Crystal, System, Theory, Remark, Result
Mn substituting for Ru at the Σ3 (112)[11̄0] symmetric tilt grain boundary in RuAl with the CsCl structure, 0.87 nm² per solute atom, DFT (PBEsol), not checked against measurements, segregation energy from a substitutional site in bulk RuAl (negative if bound) (most stable site) -0.30 eV
S substituting for Al at the RuAl(110)/Ti-terminated TiN(111) coincidence interface, "substituting for Al 1.5 Å from the interface plane, one solute atom per 1.64 nm², matched at 13:21 surface cells, rotated by 11.3°, TiN strained by 1.7% and -1.2%", r2SCAN meta-GGA, "not checked against measurements; an idealized interface, with no sites tried inside the TiN", segregation energy from a substitutional site in bulk RuAl (negative if bound) -1.19 eV
Cl on the Al site at the coincidence interface between RuAl(110) and Si-terminated 3C-SiC(111), "one impurity atom per 1.64 nm², near-coincidence match of 13:20 surface cells, in-plane rotation 16.1°, misfit accommodated by straining SiC 0.8% and -1.3%", RPBE, "not checked against measurements; an idealized interface, with no sites tried inside the SiC", segregation energy from a substitutional site in bulk RuAl (negative if bound) (most stable site) -2.33 eV